Within r²SCAN, cubic Ca2GaIn (space group Fm-3m, no. 225) is found to have a real dielectric function ε1(633 nm) of -13 and an imaginary part of the dielectric function at 633 nm of 11.
hexagonal InYZn (space group P-6m2, no. 187) was studied in r²SCAN, where its real dielectric function ε1(633 nm) equals 0.14 and its imaginary part of the dielectric function at 633 nm equals 12.
tetragonal LiMg2Pt5 (space group I4/mmm, no. 139) was studied in r²SCAN, where its real dielectric function ε1(633 nm) equals -4.7 and its imaginary part of the dielectric function at 633 nm equals 17.
Within r²SCAN, monoclinic GeS3Sc6Si2 (space group C2/m, no. 12) is found to have a real dielectric function ε1(633 nm) of 3.4 and an imaginary part of the dielectric function at 633 nm of 14.
Within r²SCAN, tetragonal Au4La2Si3Zn (space group P-4m2, no. 115) is found to have a real dielectric function ε1(633 nm) of 4.4 and an imaginary part of the dielectric function at 633 nm of 17.
orthorhombic Ag2Au9Ca3 (space group Immm, no. 71) was studied in r²SCAN, where its real dielectric function ε1(633 nm) equals -9.6 and its imaginary part of the dielectric function at 633 nm equals 10.
Within r²SCAN, monoclinic Au6InZr2 (space group C2/m, no. 12) is found to have a real dielectric function ε1(633 nm) of 3.1 and an imaginary part of the dielectric function at 633 nm of 23.
Within r²SCAN, orthorhombic Mg4YZn (space group Pmma, no. 51) is found to have a real dielectric function ε1(633 nm) of -16 and an imaginary part of the dielectric function at 633 nm of 23.
Within r²SCAN, LaRhZn11 (space group C2/m) is found to have a real dielectric function ε1(633 nm) of -5.6 and an imaginary part of the dielectric function at 633 nm of 23.
Within r²SCAN, Mg2RhIn3 (space group P63/mmc) is found to have a real dielectric function ε1(633 nm) of -3.7 and an imaginary part of the dielectric function at 633 nm of 24.
Within r²SCAN, Fe2ZnGa (space group P4/mmm) is found to have a real dielectric function ε1(633 nm) of 5.3 and an imaginary part of the dielectric function at 633 nm of 19.
Within r²SCAN, orthorhombic GeNiRuZn (space group Pmmm, no. 47) is found to have a real dielectric function ε1(633 nm) of -1.9 and an imaginary part of the dielectric function at 633 nm of 21.